1. reaction MoO₂Br₂* → MoO₂Br* + Br* on Si-terminated Mo₃Si(110) precovered with 7.4 Br per nm², surface cell area 1.35 nm²: harmonic transition-state theory on rev-vdW-DF2 (remark: this method missed its lab check on clean surfaces' barriers; only an estimate, as no saddle converged; may be too fast, as any rise to the separated fragments isn't counted) log10 of the forward rate coefficient in s⁻¹ at 200 °C -4.4, log10 of the forward rate coefficient in s⁻¹ at 300 °C -1.9, log10 of the forward rate coefficient in s⁻¹ at 400 °C -0.1, log₁₀ of the reaction probability per gas-surface collision at 300 °C, without blocking by the layer -16.0
2. OH adsorbed on GaN(0001), Cl-terminated at θ = 3/4 with respect to top Ga, associative (non-dissociative) adsorption at 0.95 nm⁻²: r2SCAN+rVV10 (remark: the slab has an unscreened polarization field; at best metastable, as a reacted form is lower in r2SCAN+rVV10) total Bader charge summed over the adsorbate atoms, net of nuclear charge -0.33 e, vacuum level shift ΔE_vac due to adsorption 0.06 eV, magnitude of the net Hirshfeld spin moment on the adsorbate 0.46 Bohr magnetons
3. In-Ga-Zn oxide (amorphous, 2:3:1 metal atomic ratio), O atom (bonded to 2 In and 1 Ga at 1.79 to 2.11 Å), defect-free quenched configuration #8: HSE06 on r2SCAN geometries (remark: such values missed their lab check; a learned potential made the glass) C_Q (e²qQ/h) of ¹⁷O 5.92 MHz
4. NbSi2 in P6222, Hf migration by the vacancy mechanism, on Nb's site, paired with a vacancy of Nb: optB86b-vdW on r2SCAN geometries (remark: not checked against measurements; an upper bound; activation energies built on it missed their lab check) migration barrier Em (∥ [001]) 4.74 eV, upper limit on the migration energy for diffusion in all three dimensions 4.99 eV, energy of the highest solute–vacancy exchange transition state above the lowest-energy solute–vacancy pair 4.05 eV